[optB88-vdW on rev-vdW-DF2 geometries] hydroxylated rutile SnO2(110), with 4.7 terminal OH and 4.7 bridging OH per nm², ordered monolayer of the aminosilane C10H17NSi (O-H* + R-SiMe2(NMe2) → O-SiMe2R* + HNMe2, R = phenyl) (remark: this kind of calculation missed its lab check; sensitive to the slab's thickness): packing density with the lower energy per molecule (2.33 vs. 3.11) = 2.33 molecules/nm²
[optB88-vdW on rev-vdW-DF2 geometries] clean Rh(111) single-crystal surface, ordered monolayer of the carboxylic acid C13H23F3O2 (R-COOH → RCOO* + ½ H2, R = 12,12,12-trifluorododecyl) (remark: this kind of calculation missed its lab check): coverage Γ of lowest E per molecule (tested at 3.22, 4.02 and 4.6) = 4.02 molecules/nm²
[rev-vdW-DF2] bare AlN(10-10), ordered monolayer of the thiol C2H6S (R-SH → RS* + H*, R = ethyl, H* on a surface anion) (remark: this kind of calculation missed its lab check): coverage Γ of lowest E per molecule (tested at 2.59, 3.24 and 4.32) = 3.24 molecules/nm²
[BEEF-vdW on rev-vdW-DF2 geometries] bare Ti(0001), ordered monolayer of the amine C4H11N (R-NH2 → RNH2*, R = butyl) (remark: this kind of calculation missed its lab check; r2SCAN+rVV10's magnetism here may be an artefact; at one density or more, without spin, though the layer may be magnetic): coverage Γ of lowest E per molecule (tested at 3.85, 4.49 and 5.39) = 4.49 molecules/nm²
[rev-vdW-DF2] Si(111), with one OH on each top Si atom, ordered monolayer of the silanetriol C8H20O3Si (O-H* + R-Si(OH)3 → O-Si(OH)2R* + H2O, R = octyl) (remark: this kind of calculation missed its lab check; the silanes aren't cross-linked): packing density with the lower energy per molecule (3.13 vs. 3.91) = 3.13 molecules/nm²
[BEEF-vdW on rev-vdW-DF2 geometries] clean Re(0001) single-crystal surface, ordered monolayer of the carboxylic acid C9H18O2 (R-COOH → RCOO* + ½ H2, R = octyl) (remark: this kind of calculation missed its lab check): coverage Γ of lowest E per molecule (tested at 3.81, 4.36 and 5.08) = 4.36 molecules/nm²
[BEEF-vdW on rev-vdW-DF2 geometries] clean Pt(111) single-crystal surface, ordered monolayer of the carboxylic acid C12H25NO2 (R-COOH → RCOO* + ½ H2, R = 11-aminoundecyl) (remark: this kind of calculation missed its lab check): coverage Γ of lowest E per molecule (tested at 3.75, 4.28 and 5) = 3.75 molecules/nm²
[rev-vdW-DF2] bare anatase TiO2(101), ordered monolayer of the thiol C6HF5S (R-SH → RS* + H*, R = pentafluorophenyl, H* on a surface anion) (remark: this kind of calculation missed its lab check): coverage Γ of lowest E per molecule (tested at 2.07, 2.58 and 3.45) = 2.58 molecules/nm²
[optB88-vdW on rev-vdW-DF2 geometries] clean monoclinic ZrO2(001), ordered monolayer of the alcohol C12H26O (R-OH → RO* + H*, R = dodecyl, H* on a surface anion) (remark: this kind of calculation missed its lab check; at one density or more, includes a rearrangement of the surface): packing density with the lower energy per molecule (2.48 vs. 3.73) = 3.73 molecules/nm²
[optB88-vdW on rev-vdW-DF2 geometries] alpha-phase Al2O3 with a clean exposed (1-102) plane, ordered monolayer of the phosphonic acid C10H6F17O3P (R-PO(OH)2 → RPO3H* + H*, R = 1H,1H,2H,2H-perfluorodecyl, H* on a surface anion) (remark: this kind of calculation missed its lab check; at one density or more, protons moved, so the layer isn't quite the equation's product): coverage Γ of lowest E per molecule (tested at 2.05, 2.74 and 3.08) = 3.08 molecules/nm²
[BEEF-vdW on rev-vdW-DF2 geometries] clean Ru(0001) single-crystal surface, ordered monolayer of the thiol C6H5F9S (R-SH → RS* + ½ H2, R = 1H,1H,2H,2H-perfluorohexyl) (remark: this kind of calculation missed its lab check): coverage Γ of lowest E per molecule (tested at 2.27, 2.65 and 3.17) = 2.65 molecules/nm²
[r2SCAN+rVV10 on rev-vdW-DF2 geometries] 4H-SiC (0001) bearing a single OH on each uppermost Si atom, ordered monolayer of the aminosilane C10H16F9NSi (O-H* + R-SiMe2(NMe2) → O-SiMe2R* + HNMe2, R = 1H,1H,2H,2H-perfluorohexyl) (remark: this kind of calculation missed its lab check; on the hexagonally stacked one of this polytype's two terraces): coverage Γ of lowest E per molecule (tested at 2.04, 2.44 and 3.05) = 2.04 molecules/nm²
[rev-vdW-DF2] clean Ta(110) single-crystal surface, ordered monolayer of the phosphonic acid C7H9O3P (R-PO(OH)2 → RPO3H* + ½ H2, R = benzyl) (remark: this kind of calculation missed its lab check): coverage Γ of lowest E per molecule (tested at 3.72, 4.35 and 5.21) = 3.72 molecules/nm²
[rev-vdW-DF2] clean Ir(111) single-crystal surface, ordered monolayer of the amine C4H11N (R-NH2 → RNH2*, R = butyl) (remark: this kind of calculation missed its lab check): coverage Γ of lowest E per molecule (tested at 3.93, 4.49 and 5.24) = 3.93 molecules/nm²
[r2SCAN+rVV10 on rev-vdW-DF2 geometries] pristine (10-10) face of GaN, ordered monolayer of the phosphonic acid C11H25O3P (R-PO(OH)2 → RPO3H* + H*, R = undecyl, H* on a surface anion) (remark: this kind of calculation missed its lab check; at one density or more, protons moved, so the layer isn't quite the equation's product): coverage Γ of lowest E per molecule (tested at 2.43, 3.04 and 4.06) = 3.04 molecules/nm²
[optB88-vdW on rev-vdW-DF2 geometries] bare β-Ga2O3(010), ordered monolayer of C6H6O (R-OH → RO* + H*, R = phenyl, H* on a surface anion) (remark: this kind of calculation missed its lab check; at one density or more, includes a rearrangement of the surface): coverage Γ of lowest E per molecule (tested at 1.46, 2.91 and 4.37) = 1.46 molecules/nm²